hybrid DFT (HSE06) predicts that RbICl (space group Cmcm) (remark: doubtful: the cell and its end members may not have kept one structure) has an alloy formation enthalpy from the I4/mmm parent compounds RbCl2 and RbI2 of -24.86 meV per atom.